Calculated properties

At the PBEsol level, Sc<sub>4</sub>Pd<sub>2</sub>AuIn(11-20) surface (R-3m) (9.5 Å thick) shows a surface energy of 1.21 J/m2. At the HSE06 level, AgCd2InS4 (I-42m) shows a computed widest gap near the Fermi level of 1.743 eV and a computed gap between filled and empty levels of 1.743 eV. According to N12, Pd<sub>4</sub>Ni<sub>2</sub>Ge<sub>2</sub>Si(010) surface (Amm2) (10.9 Å thick) has a density of states within about 0.2 eV of the Fermi level of 0.395 states/eV per atom. According to PBEsol, WTi<sub>2</sub>SiC<sub>4</sub>(11-20) surface (P3m1) (8.1 Å thick) (remark: doubtful: the cell isn't fully relaxed) has a density of states within about 0.2 eV of the Fermi level of 0.409 states/eV per atom. According to PBEsol, the (110) surface of V5Mo4Rh (P4/mmm) (4.3 Å film) has a surface energy of 2.88 J/m2. At the PBEsol level, BaAgGa<sub>3</sub>(100) surface (I4mm) (4.5 Å thick) shows a work function of 3.58 eV. At the PBEsol level, ordered MgS<sub>0.5</sub>Se<sub>0.5</sub> (Pmn2<sub>1</sub>) shows a computed band gap of 2.61 eV. According to r2SCAN, Zr<sub>4</sub>InC<sub>2</sub>S(11-20) surface (P-6m2) (5.0 Å thick) has a surface energy of 2.17 J/m2. According to LDA, Zr<sub>4</sub>CrZn<sub>3</sub>(110) surface (P4/mmm) (11.6 Å thick) (remark: doubtful: it includes the strain energy of another functional's geometry) has a surface energy of 2.20 J/m2. According to r2SCAN, ZrPd<sub>2</sub>Au(100) surface (I4/mmm) (6.0 Å thick) has a surface energy of 1.96 J/m2. At the HSE06 level, a neutral O vacancy in Sr2TiGaO6 (Fm-3m) (30-atom cell) (remark: doubtful: the average over energy may be far from the value at the Fermi level itself, and can even change the other way) shows a density of states within about 0.4 eV of the Fermi level of 0.264 states/eV per atom. According to OFR2, MgB<sub>2</sub>S<sub>4</sub> (I4/m) has a mean electron mass of 0.65 m_e. At the PBEsol level, Y<sub>5</sub>SnS<sub>4</sub> (I4/m) shows a density of states within about 0.4 eV of the Fermi level of 0.386 states/eV per atom. According to HSE06, Cd substituting for Ag in AgP3O8 (C2/m) (1 in 4) has a computed widest gap near the Fermi level of 3.011 eV, a computed gap between filled and empty levels of 1.255 eV, a net spin moment of the cell of 1 μB and a largest spin moment on one atom of 0.268 μB. According to HSE06, Fe<sub>3</sub>Pt (I4/mmm) (remark: doubtful: it includes the strain energy of another functional's geometry) has an energy of formation of -0.21 eV/atom. According to PBEsol, Zr<sub>4</sub>PtGa<sub>3</sub> (Pmm2) has a density of states within about 0.4 eV of the Fermi level of 0.714 states/eV per atom.